DFT (r2SCAN) run on lanthanum actinium silver arsenide LaAcAg₂As₄ [Cm, monoclinic] finished: net spin moment = 0.00 Bohr magnetons per atom
r2SCAN+rVV10 run on ZnNiTe [F-43m] finished: net spin moment = 0.00 Bohr magnetons per atom
r2SCAN+U run on potassium iron palladium fluoride KFePdF₆ [P4₂/mmc, tetragonal] finished: net spin moment = 0.00 Bohr magnetons per atom
DFT (r2SCAN) run on BaFe₂GeP [I4mm, tetragonal] finished: net spin moment = 0.00 Bohr magnetons per atom
hybrid DFT (HSE06) run on ordered Na₃Ta₀.₅Nb₀.₅Se₄ [Pm, monoclinic] finished: net spin moment = 0.00 Bohr magnetons per atom
DFT (r2SCAN) run on Ra2AcNbO6 [C2/m] finished: net spin moment = 0.00 Bohr magnetons per atom
r2SCAN+U run on magnesium chromium oxide MgCrO₂ [I4/mcm, tetragonal] finished: net spin moment = 0.00 Bohr magnetons per atom
hybrid DFT (HSE06) run on MnCN2 [P63/mmc] finished: net spin moment = 0.00 Bohr magnetons per atom
DFT (r2SCAN) run on Tl2AgBiF6 [P21/c] finished: net spin moment = 0.00 Bohr magnetons per atom
r2SCAN+rVV10 run on KMn₄AsSe₃ [I4mm, tetragonal] finished: net spin moment = 0.00 Bohr magnetons per atom
DFT (r2SCAN) run on lithium magnesium aluminum fluoride LiMgAlF₆ [P3̄1c, trigonal] finished: net spin moment = 0.00 Bohr magnetons per atom
DFT (r2SCAN) run on potassium metaplumbate [P6₃/mcm, hexagonal] finished: net spin moment = 0.00 Bohr magnetons per atom
DFT (PBE) run on 2H-barium nickel trioxide [P6₃/mmc, hexagonal] finished: net spin moment = 0.00 Bohr magnetons per atom
DFT (PBE) run on Heusler LiAg₂In finished: net spin moment = 0.00 Bohr magnetons per atom
r2SCANh run on Cs₂GeIF₅ [P2, monoclinic] finished: net spin moment = 0.00 Bohr magnetons per atom
DFT (PBE) run on NaBiF6 [R-3] finished: net spin moment = 0.00 Bohr magnetons per atom
r2SCAN+rVV10 run on barium fluosilicate [R3̄m, rhombohedral] finished: net spin moment = 0.00 Bohr magnetons per atom
DFT (r2SCAN) run on lithium manganese nitride LiMnN₂ [I4̄2d, tetragonal] finished: net spin moment = 0.00 Bohr magnetons per atom
DFT (PBEsol) run on AgCa2YSe4 [I4/mmm] finished: net spin moment = 0.00 Bohr magnetons per atom
DFT (r2SCAN) run on Ca₅ZnSn₃ intermetallic [P6₃/mcm, hexagonal] finished: net spin moment = 0.00 Bohr magnetons per atom
DFT (r2SCAN) run on lithium barium tungsten oxide Li₂BaW₂O₈ [P321, trigonal] finished: net spin moment = 0.00 Bohr magnetons per atom
DFT (r2SCAN) run on potassium silver oxide KAgO₂ [C2/m, monoclinic] finished: net spin moment = 0.00 Bohr magnetons per atom
DFT (r2SCAN) run on LaSeS [P2₁/c, monoclinic] finished: net spin moment = 0.00 Bohr magnetons per atom
DFT (PBE) run on scandium manganese gallium germanide ScMn₆Ga₂Ge₄ [P6/mmm, hexagonal] finished: net spin moment = 0.81 Bohr magnetons per atom